With GGA-PBEsol, we obtain for the (100) surface of WRhPtNi [I-4m2] (7.6 Å film) an electron work function of 5.1 eV. Calculations on the SSe3Zn4(11-20) surface [P3m1, #156] (5.9 Å film) with r²SCAN yield an ionisation energy of 6.2 eV. With GGA-PBEsol, we obtain for a (010) film of Ag3MnF7 (about 11 Å thick (on the ordered crystal's own axes), with Na for the outermost Ag) an ionisation energy of 5.5 eV. With r²SCAN, we obtain for oxygen replacing phosphorus (site 2 of 2) in Al2NP [P3m1, #156] (1 in 8) (remark: doubtful) a net μ_spin per cell of 0.221 μB and a largest local spin magnetic moment μ_spin of 0.011 μB. With HSE, we obtain for the Al3CuRh2(110) surface [P4/mmm, #123] (8.3 Å film) a N(E) within ~0.2 eV of E_F of 0.369 states/eV per atom. Calculations on Ta substituting for W in hP12-WB2 [P63/mmc] (1 in 16) with PET-OMat-S (machine-learned potential) yield a substitutional energy of -0.9 eV. With GGA-PBEsol, we obtain for B2IrNi3 [C2/m, #12] a bulk modulus K of 263 GPa. Calculations on the (001) surface of Mg2NF [I41/amd] (10.0 Å film) with r²SCAN yield a surface energy of 1.0 J/m2. Calculations on Ta3Mo4 [I4/mmm] with optB88-vdW (remark: doubtful: it includes the strain energy of another functional's geometry) yield a ΔE_f of -0.2 eV per atom. Calculations on Ir7La3Rh2 [R-3m, #166] with MACE-MPA-0 (machine-learned potential) yield a ΔE_f of -0.6 eV per atom. Calculations on tungsten replacing scandium in AlB2-type B2Sc (1 in 8) with MACE-MPA-0 (machine-learned potential) yield a substitutional energy of 0.4 eV. Calculations on Pd3AgCu2Au2In4 [P3m1] with SevenNet-0 (machine-learned potential) (remark: doubtful: the cell and its end members may not have kept one structure) yield a mixing energy relative to Pd3AgCu4In4 and Pd3AgAu4In4 in the P3m1 structure of -3.493 meV atom⁻¹. With HSE, we obtain for the pyrite-type N2Si(001) surface (4.4 Å film) a calculated minimum direct band gap of 4.482 eV. Calculations on the (110) surface of Sb2OS2 [Cmc21] (11.1 Å film) with GGA-PBEsol yield an electron affinity of 4.1 eV. Calculations on CGa4N3Zr8 [P-3m1, #164] with HSE yield a N(E) within ~0.4 eV of E_F of 0.279 states/eV per atom. With GGA-PBEsol, we obtain for Ca2CuN2 [I4/mmm, #139] a N(E) within ~0.4 eV of E_F of 0.596 states/eV per atom.